Simulation summary

At the HSE06 level, Cl2Sr2Te (space group No. 164) shows a calculated lowest direct bandgap of 4.12 eV.

At the r²SCAN level, Nb6PdPt (space group Pm-3) shows an Allen-Dynes logarithmic average frequency ωln calculated with the r2SCAN functional of 14.1 meV, a λL (clean limit, r2SCAN) of 101 nm, a clean-limit coherence length (r2SCAN) of 12 nm, a relative spread of the superconducting gap Δk across the Fermi surface in r2SCAN of 35 % and an electron–phonon coupling constant times mean square phonon energy in r2SCAN of 318 meV².

According to diffusion Monte Carlo on cohesion (with LDA's fixed nodes), O6ScY3 (space group No. 206) has an atomisation energy per atom calculated with diffusion QMC of 7.201 eV/atom.

According to derived from the RPA on formation and cohesion (on r2SCAN's orbitals), Ca2Hf3O8 (space group C2/m) has an E_form(RPA) normalised by the number of O atoms of -5.87 eV.

According to derived from the RPA on the spins' coupling (on r2SCAN+U's orbitals), F4Li2OV (space group No. 63) (remark: too small to rank the orders) has a RPA energy of the ferromagnetic state relative to the most stable antiparallel order of 0.0 meV per magnetic atom.

At the r²SCAN level, MnSn4Ti (space group No. 180) shows a maximum on-site magnetic moment of 3.66 μ_B, a magnetisation μ0M of 0.27 T, a magnitude of the spin polarisation of the Fermi-level density of states of 12 % and an energy gain of the FM state over the most stable alternative spin configuration of 46 meV per magnetic atom.

At the r²SCAN level, O13Ti8 (space group No. 12) (remark: the magnetic order is undecided) shows a maximum on-site magnetic moment of 0.26 μ_B, a magnetisation μ0M of 0.07 T, a magnitude of the spin polarisation of the Fermi-level density of states of 28 % and an energy gain of the FM state over the most stable alternative spin configuration of -1 meV per magnetic atom.

At the r²SCAN level, O3Sr (space group No. 41) shows a modulus of elasticity in shear of 20 GPa and an elastic modulus of 54 GPa.